DFT results

Crystal; Space group; Case; Theory; Remark; Result
bare TiN(100) slab; -; inhibitor layer of benzotriazole (bound by benzotriazole → C6H4N3* + ½ H2), 1.78 nm² cell; RPBE//r2SCAN+rVV10; "r2SCAN+rVV10 missed its lab check on layers' densities and losses; its electronic state is in doubt"; saturation packing density, limited by available sites or by a loss of over 1.3 eV in energy gain relative to the first molecule 3.9 molecules per nm²
amorphous gallium zinc oxide (2:1 Ga:Zn) with one O replaced by F; -; at an O site originally bonded to Zn at 1.93 Å, Ga at 1.93 Å, Ga at 1.95 Å, Zn at 2.08 Å; DD-PBE0; "a learned potential made the glass; not checked against measurements; one site in one model; may include the glass's own relaxation"; transition level (-1/+1) below Ec 0.38 eV
corundum (Al2O3); -; erbium substituting for aluminum, neutral; DFT (r2SCAN); -; "on-site IFC of Er (softest axis) 18.4 eV/Å²; on-site force constant of Er along the intermediate principal axis 33.2 eV/Å²; maximum principal value of the onsite force-constant tensor Φii of the erbium atom 33.2 eV/Å²"
gaseous SnCl2(CO); -; name: carbonyldichlorotin; ωB97M-V without VV10//ωB97X-D3(BJ); not checked against measurements; orientationally averaged static electronic polarizability 12.5 Å^3
gas-phase reaction MoOCl4 + Si(OH)2(OSiH3)2 → Mo(OSi(OH)(OSiH3)2)(OH)Cl4; -; "second reactant: a molecular model of a geminal silanol; surface modeled: silica"; transition-state theory with Eckart tunneling on ωB97M-V//ωB97X-D3(BJ) (ωB97X-V for some structures); not checked against measurements; "log10 of the per-collision reaction probability at 100 °C in the high-pressure limit -20.5; log10 of the per-collision reaction probability at 200 °C in the high-pressure limit -17.8; log10 of the per-collision reaction probability at 300 °C in the high-pressure limit -15.9; log10 of the per-collision reaction probability at 400 °C in the high-pressure limit -14.6"
amorphous InGaZnO4 of low density (5.53 g/cm³); -; "O atom (bonded to 2 In, 1 Ga and 1 Zn; 3.98 Å from the defect) at interstitial H (charge +1; as a hydroxyl; nearest metals Ga at 2.3 Å, In at 2.8 Å, In at 2.9 Å, In at 3.2 Å and In at 3.3 Å)"; HSE06 on r2SCAN geometries; "such values missed their lab check; a learned potential made the glass"; ¹⁷O NMR quadrupolar coupling parameter C_Q -2.18 MHz
polar orthorhombic (Pca21) HfO2; -; clamped to the polar phase's (101) plane at 0% biaxial strain, in its own lowest orientation; r2SCAN+rVV10; -; "mean qB(Hf) 2.73 e; mean qB(O) -1.37 e"
Ti substituting for Zr in a stack of orthorhombic Hf0.5Zr0.5O2 sandwiched between TiN(111) electrodes; -; 2.8 Å from the electrode's outer plane at interface 1, at a site bonded to 6 O, 6.3×10¹³ per cm²; DFT-PBEsol; "one site in one model; includes another atom's leaving its site; not checked against measurements"; formation energy at the electrode's Fermi level (against hcp Ti and hcp Zr) 0.77 eV
substitutional P on the Ta site 0.9 Å below the N-terminated ε-TaN(10-11) surface; -; P relaxes off the site; rev-vdW-DF2; metastable, as a structure with a displaced host atom lies lower; "signed vertical distance of P above the clean slab's top atoms -0.07 Å; off-site relaxation distance of phosphorus 1.57 Å; nearest P–N separation 1.81 Å; P Bader charge -0.01 e; largest atomic displacement in the host lattice 1.15 Å"
Si0.5Ge0.5(100)-(2×1), with one H on each dimer atom; -; etch step (*Ge)2(*SiH)Ge(OH) + H2O(g) → (*Ge)2Ge(OH)2 + *SiH2 (H2O breaking the Ge-Si dimer bond), 1.22 nm² cell; transition-state theory on rev-vdW-DF2//r2SCAN+rVV10; "r2SCAN+rVV10 missed its lab check on barriers; one random arrangement of the alloy"; "base-10 logarithm of the forward rate per unoccupied site in s⁻¹, from the gas at 1 Torr, 25 °C -13.0; base-10 logarithm of the forward rate per unoccupied site in s⁻¹, from the gas at 1 Torr, 250 °C -6.4; base-10 logarithm of the forward rate per unoccupied site in s⁻¹, from the gas at 1 Torr, 600 °C -2.8; log10(k/s⁻¹) from the adsorbed state at 25 °C -9.7; log10(k/s⁻¹) from the adsorbed state at 250 °C -0.3; log10(k/s⁻¹) from the adsorbed state at 600 °C 4.6"
amorphous SiO2 with 4.1 Si-CH3 groups/nm²; -; Cl atom (bonded to Si of the surface) of reacted atomic Cl (bonded to the surface, from which CH3 came loose), coverage 0.69 per nm²; PBEsol ΔSCF on r2SCAN+rVV10 geometries; "not checked against measurements; one small patch, and a learned potential made the glass; other products may be lower"; ΔBE(Cl 2p3/2) vs. Cl bonded to H in HCl(g) -2.46 eV
aqueous-phase [RuO2F(OH)(H2O)]; -; trigonal bipyramidal, triplet; ωB97M-V/SMD//B3LYP-D4 with no outer waters; -; "HOMO eigenvalue -10.351 eV; LUMO energy (may be a diffuse state) -2.096 eV; solvation energy from a continuum solvent model -100.8 kJ/mol; dipole moment 8.60 D"
neutral Na atom interacting with a neutral K atom in vacuum; -; lowest electronic state found, head-on collision, by centre-of-mass energy; scalar-relativistic MP2; not checked against measurements; "classical turning point at 1 eV 2.187 Å; classical turning point at 3 eV 1.847 Å; classical turning point at 10 eV 1.502 Å; classical turning point at 30 eV 1.206 Å; classical turning point at 100 eV 0.856 Å; classical turning point at 300 eV 0.609 Å"
gas-phase dissociative ionization e⁻ + GaMeI → GaI + CH3⁺ + 2 e⁻; -; -; ωB97M-V//ωB97X-D3(BJ); not checked against measurements; thermodynamic threshold (T = 0 K) 10.65 eV
CuAl(001)-Al (C2/m), flat clean surface; -; cut with its top layer 0.22 Å above the next (Al) layer, termination variant 1, primitive surface cell, cell with β = 125°; r2SCAN + Boltzmann transport; "this method missed its lab check on pure metals; the bare face reconstructs in a wider cell"; "drift-momentum loss fraction 1 − p on electron scattering (specular = 0) 0.453; resistivity increase due to surface scattering times film thickness, per surface, for thick films, averaged over the direction of current flow 10.63 μΩ cm nm; resistivity size-effect coefficient per surface, Δρ × t, thick-film limit, transport along [010] 5.31 μΩ cm nm; resistivity size-effect coefficient per surface, Δρ × t, thick-film limit, transport along [100] 15.86 μΩ cm nm; diffuse fraction (1 − p) for the unrelaxed atomic positions, 0 for mirror-like reflection 0.443; excess resistivity × film thickness per surface, thick-film limit, assuming completely diffuse surface scattering 23.45 μΩ cm nm"
a-In-Ga-O (cation ratio In:Ga = 2:1); -; "In atom (neighbours O at 2.14, 2.14, 2.18, 2.23, 2.30 and 2.55 Å; nearest metal Ga at 3.12 Å), defect-free, quenched sample 1"; HSE06 ΔSCF on r2SCAN geometries; "not checked against measurements; a learned potential made the glass"; ΔBE(In 3d) relative to the In mean in the defect-free film -0.09 eV
P substituting for Al at the Σ3 (112)[1-10] symmetric tilt grain boundary in L12 Al3Sc; -; substituting for Al 0.4 Å from the boundary plane, one solute atom per 1.64 nm²; DFT (r2SCAN); not checked against measurements; energy change on moving the solute from a substitutional site in bulk Al3Sc to the segregation site -1.22 eV
addition OsO4(g) + NH3(g) → OsO3(NH2)(OH)(g); -; -; PBE0-D3(BJ)//ωB97X-D3(BJ); not checked against measurements; ΔH‡(298 K) relative to separated reactants on the singlet surface 113.1 kJ/mol
R-type 2L-WS2 in a sliding-induced stacking transition from AbA BcB to AbA CaC; -; under a vertical pressure of 4 GPa, sites lettered from the bottom, anions in capitals; DFT (LDA); the same calculation in r2SCAN+rVV10 missed its lab check; domain wall (DW) width (shear type, Frenkel-Kontorova estimate) 2.49 nm
gas-phase silylation reaction Ni(CH2CHCH2)2 + SiH4 → Ni(CH2CHCH2)(SiH3) + CH3CHCH2; -; -; ωB97M-V//ωB97X-D3(BJ); -; "quantum tunnelling correction factor at 100 °C from the Eckart model for the highest transition state 1; quantum tunnelling correction factor at 200 °C from the Eckart model for the highest transition state 1; quantum tunnelling correction factor at 300 °C from the Eckart model for the highest transition state 1; quantum tunnelling correction factor at 400 °C from the Eckart model for the highest transition state 1"
the gas-phase reaction AlMe3(NMe3) → AlMe3 + NMe3; -; -; a collision-limit estimate on CCSD(T)//PBE0-D3(BJ); not checked against measurements; "upper-bound log10 k(p→∞) at 200 °C, with k in s⁻¹ 5.7; upper-bound log10 k(p→∞) at 300 °C, with k in s⁻¹ 7.9; upper-bound log10 k(p→∞) at 400 °C, with k in s⁻¹ 9.4"
gallium nitride GaN; -; gallium-on-nitrogen antisite defect, charge -2; DFT (r2SCAN); such values missed their lab check; "initial-state N 1s core-level binding energy shift relative to the pristine crystal, averaged over 5 atoms at 3.3 Å from the defect center (lower value of 2 inequivalent site types at that distance) -0.96 eV; average initial-state N 1s core-level shift (CLS, binding-energy scale) from pristine bulk for 5 atoms in the shell 3.3 Å from the defect center, higher in value of the shell's 2 environments -0.91 eV"
NiSi; Pnma; free-standing 3.07 nm thick (100) film, 48 atomic layers, both faces Si-terminated and cut 0.87 Å above the next Ni layer; PBEsol on rescaled r2SCAN geometries; -; Fermi-level DOS per atom 0.333 states/(eV atom)
a-In-Zn-O (cation ratio In:Zn = 5:1); -; "O atom (bonded to 3 In and 1 Zn; 3.16 Å from the defect) at interstitial H (charge -1; as H on metal; nearest metals In at 1.9 Å, In at 2.3 Å, Zn at 2.6 Å, Zn at 2.9 Å and In at 3.2 Å)"; DFT (r2SCAN); "such values missed their lab check; a learned potential made the glass; usually not the lowest form at this charge"; "¹⁷O NMR quadrupolar coupling parameter C_Q 1.46 MHz; electric-field-gradient (EFG) asymmetry η 0.85"